Computed values

amorphous InGaZnO<sub>4</sub> cooled from the melt at 3 K/ps, In atom (bonded to 5 O; 3.65 Å from the defect) at an O vacancy (charge 0; the missing O was bonded to 1 Ga and 2 Zn; nearest metals Zn at 1.5 Å, Ga at 1.7 Å, Zn at 1.9 Å, Zn at 3.2 Å and Zn at 3.5 Å) / LAK on r²SCAN geometries (remark: such values missed their lab check, which had only other elements; a learned potential made the glass) / QCC C_Q for In-115: 239 MHz
amorphous phase of In-Ga-Zn-O with 10:1:1 cation stoichiometry, In atom (bonded to 6 O; to 5 O without the defect; 2.72 Å from the defect) at interstitial H (charge +1; as a hydroxyl; nearest metals Zn at 2.2 Å, In at 2.5 Å, In at 2.6 Å, In at 2.7 Å and In at 2.9 Å) / HSE06 on r²SCAN geometries (remark: such values missed their lab check, which had only other elements; a learned potential made the glass) / QCC C_Q for In-115: -163 MHz
amorphous phase of In-Ga-Zn-O with 4:1:1 cation stoichiometry, In atom (bonded to 6 O at 2.13 to 2.47 Å), non-defective cell, melt-quench realization 1 / r²SCAN with semicore states (remark: such values missed their lab check, which had only other elements; a learned potential made the glass; the sign means little, as η is near 1) / QCC C_Q for In-115: 191 MHz
In-Zn-O in the amorphous phase (In:Zn at. ratio 2:1), In atom (bonded to 5 O; 3.65 Å from the defect) at an O vacancy holding one H (charge -1; as H on metal; the missing O was bonded to 3 In and 1 Zn; nearest metals Zn at 1.8 Å, In at 1.8 Å, In at 2.2 Å, Zn at 2.9 Å and In at 3.2 Å) / r²SCAN (remark: such values missed their lab check, which had only other elements; a learned potential made the glass; it may ionize in a larger cell; metals trap two of the electrons, and in HSE06 such forms are almost never as stable as charge +1) / QCC C_Q for In-115: 204 MHz / quadrupole asymmetry parameter η: 0.86
amorphous In-Ga-Zn oxide (In:Ga:Zn = 2:1:1), In atom (bonded to 4 O at 2.05 to 2.12 Å), defect-free, quenched sample 5 / r²SCAN with semicore states (remark: such values missed their lab check, which had only other elements; a learned potential made the glass) / QCC C_Q for In-115: -360 MHz
In<sub>2</sub>O<sub>3</sub> in the amorphous state, In atom (bonded to 5 O; to 6 O without the defect; 3.99 Å from the defect) at an O vacancy (charge +2; the missing O was bonded to 3 In; nearest metals In at 2.1 Å, In at 2.5 Å, In at 3.3 Å, In at 3.4 Å and In at 3.5 Å) / LAK on r²SCAN geometries (remark: such values missed their lab check, which had only other elements; a learned potential made the glass; includes a lasting rearrangement of the glass) / QCC C_Q for In-115: 98 MHz
In-Ga-O in the amorphous phase (In:Ga at. ratio 1:1), In atom (bonded to 5 O; 3.29 Å from the defect) at interstitial H (charge +1; as a hydroxyl; nearest metals Ga at 2.4 Å, In at 2.7 Å, Ga at 2.8 Å, In at 2.9 Å and In at 3.1 Å) / HSE06 on r²SCAN geometries (remark: such values missed their lab check, which had only other elements; a learned potential made the glass; includes a lasting rearrangement of the glass) / QCC C_Q for In-115: 169 MHz
In-Ga-O in the amorphous phase (In:Ga at. ratio 3:1), In atom (bonded to 5 O at 2.05 to 2.23 Å), non-defective cell, melt-quench realization 1 / r²SCAN with semicore states (remark: such values missed their lab check, which had only other elements; a learned potential made the glass; the sign means little, as η is near 1) / QCC C_Q for In-115: -147 MHz